Crystal; Space group; Case; Method; Remark; Total magnetic moment per atom [μB/atom]
orthorhombic Sn2Co2Cu; Pmma; (100)-plane biaxial strain: -0.8%; optB88-vdW; -; 0.10
LaCo; P63/mmc; -; PBEsol+SOC; doubtful; 0.26
hexagonal Sn3Rh2RuU3; P-6; (0001)-plane biaxial strain: +0.5%; BEEF-vdW; -; 0.68
NaRhF6; R-3; -; DFT-r2SCAN; -; 0.25
rhombohedral TlFeO3; R-3; shear strain of +0.75% between the [1-100] and [11-20] directions; DFT-r2SCAN; -; 0.00
orthorhombic TiUCsTe5; Pmma; -; DFT-r2SCAN; -; 0.27
rutile MoO2; P42/mnm; +0.75% biaxial strain in the (110) plane; DFT-PBEsol; -; 0.63
tetragonal CoVBaP2; I-4m2; -; LAK; -; 0.53
tetragonal CoFe3Mn; I4mm; -; DFT-r2SCAN; -; 2.64
orthorhombic Ni4AuFe2; Imm2; -; HISS; -; 1.36
cubic AlFe4Co8Si3; Pm-3m; (001) in-plane biaxial strain of +3%, no out-of-plane cell relaxation; DFT-PBEsol; -; 1.34
trigonal NiLi2O2; P-3m1; up-up-down magnetic order; PBEsol+SOC; -; 0.13